Calculations on a perovskite BaTiO₃/BaSnO₃ (110) superlattice (2 and 2 cation planes in turn, stress-free, space group Pma2) with r²SCAN+rVV10 (remark: not checked against measurements) yield a largest displacement of O from its ideal site of 0.08 Å.
Calculations on perovskite BaZrO3 with 1 C for Zr in 8 formula units (stress-free, space group R3m) with r²SCAN+rVV10 (remark: not checked against measurements; its symmetry isn't settled) yield a largest displacement of O from its ideal site of 0.41 Å.
Calculations on BaZrO₃ (perovskite, 8 f.u. cell, 4 Hf in place of Zr) (single SQS, zero stress, space group P42/mmc) with r²SCAN+rVV10 (remark: not checked against measurements) yield a largest displacement of O from its ideal site of 0.01 Å.
Calculations on anatase TiO2 with 1 In for Ti and 1 Ta for Ti in 16 formula units (lowest arrangement found, stress-free, space group Pm) with r²SCAN+rVV10 (remark: not checked against measurements) yield a largest displacement of O from its ideal site of 0.20 Å.